First-principles data

Within HSE03, W3Pt2Ni [#123] is found to have an elastic constant C33 of 511.5 GPa, an elastic constant C44 of 193.3 GPa, a Poisson's ratio (Hill average) of 0.283, a longitudinal speed of sound in a polycrystal of 5.239 km/s, a transverse speed of sound in a polycrystal of 2.882 km/s and an elastic Debye temperature of 392.8 K.
Within r2SCAN meta-GGA, Pt5Zn [#123] is found to have an elastic constant C33 of 299.8 GPa, an elastic constant C44 of 68.66 GPa, a Poisson's ratio (Hill average) of 0.386, a longitudinal speed of sound in a polycrystal of 4.108 km/s, a transverse speed of sound in a polycrystal of 1.773 km/s and an elastic Debye temperature of 242.2 K.